First-principles data

Formula  Space group  Functional  Energy of formation [eV/atom]
monoclinic Mo2U2C3  C2/m  r2SCAN  -0.29
orthorhombic ordered Mg0.5Cd0.5As2  F222  r²SCAN+rVV10  -0.27
CsAu3In4  P4/mmm  r2SCAN  -0.29
Bi2MnTiO6  P21  r²SCAN+U  -2.08
orthorhombic GaYAs2  Pna21  r2SCAN  -0.86
hexagonal Ti4GeB4N  P-6m2  r2SCAN  -1.13
cubic OsTaLiSi  F-43m  HSE06  -0.59
hexagonal Cr7Au3O12  P63/mcm  HSE06  -1.83